Calculated properties

| Crystal | System | Theory | Remark | Result |
|---|---|---|---|---|
| initially bare Ru(10-10), after adsorbing 6.5 Cl per nm² | reaction 1/2 Cl2(g) → Cl(surface), 0.92 nm² cell | r2SCAN+rVV10 | this method missed its lab check; r2SCAN+rVV10's magnetism here may be an artefact | mean reaction energy between zero coverage and this coverage -2.68 eV; mean reaction energy between 4.4 nm⁻² and this coverage -2.35 eV |
| Cl/Au(100) with 17.8 Cl atoms nm⁻² adsorbed on the originally clean surface | reaction Cl(g) → Cl(surface), cell area 1.34 nm² | rev-vdW-DF2//r2SCAN+rVV10 | r2SCAN+rVV10 missed its lab check; a lower structure may exist; a rebuilt layer, which a real surface needn't reach | mean reaction energy between zero coverage and this coverage -2.11 eV |
| S/Mo(211) with 4.1 S atoms nm⁻² adsorbed on the originally clean surface | reaction 1/2 S2(g) → S(surface), cell area 0.97 nm² | rev-vdW-DF2//r2SCAN+rVV10 | r2SCAN+rVV10 missed its lab check; r2SCAN+rVV10's magnetism here may be an artefact | mean reaction energy between zero coverage and this coverage -3.63 eV; mean reaction energy between 2.1 nm⁻² and this coverage -3.68 eV |
| initially bare TiN(100), after adsorbing 8.4 S per nm² | reaction S(g) → S(surface), 0.71 nm² cell | RPBE//r2SCAN+rVV10 | not checked against measurements; a rebuilt layer, which a real surface needn't reach; the slab may be too thin | mean reaction energy between zero coverage and this coverage -3.15 eV |
| initially bare ZrN(100) in which 1.2 N per nm² have been substituted by O | reaction N(surface) + H2O(g) + 1/2 H2(g) → O(surface) + NH3(g), cell area 0.84 nm² | rev-vdW-DF2//r2SCAN+rVV10 | not checked against measurements | mean reaction energy between zero coverage and this coverage -0.37 eV |
| Br/Rh(100) with 13.9 Br atoms nm⁻² adsorbed on the originally clean surface | reaction HBr(g) → Br(surface) + 1/2 H2(g), cell area 1.15 nm² | RPBE//r2SCAN+rVV10 | r2SCAN+rVV10 missed its lab check; a rebuilt layer, which a real surface needn't reach; its electronic state is in doubt | mean reaction energy between zero coverage and this coverage -0.35 eV |
| initially bare Si<sub>0.5</sub>Ge<sub>0.5</sub>(100)-p(2×2) with buckled dimers after adsorption of 3.3 O per nm² | reaction H2O(g) → O(surface) + H2(g), cell area 1.23 nm² | rev-vdW-DF2//r2SCAN+rVV10 | r2SCAN+rVV10 missed its lab check on metals; a rebuilt layer, which a real surface needn't reach; one random arrangement of the alloy | mean reaction energy between zero coverage and this coverage -1.36 eV |
| aminated monoclinic HfO<sub>2</sub>(001) (3.8 bridging NH<sub>2</sub>/nm², 3.8 bridging OH/nm²) after adsorption of 5.7 HF/nm² | reaction HF(g) → HF(surface, split or whole), cell area 1.05 nm² | r2SCAN+rVV10 | not checked against measurements; a rebuilt layer, which a real surface needn't reach; the starting surface has a lower form | mean reaction energy between zero coverage and this coverage -1.92 eV; mean reaction energy between 3.8 nm⁻² and this coverage -1.09 eV |